Simulation summary

According to PBEsol, boundary diffusion of Zn in hcp Ru along the (11-21)[1-100] symmetric tilt boundary (remark: the same calculation in r2SCAN missed its lab check) has a migration barrier of the pair of substitutional Zn and a vacancy on Ru sites (along [1-100]) of 1.48 eV and a migration barrier of the pair of substitutional Zn and a vacancy on Ru sites (along [11-2-6]) of 1.48 eV.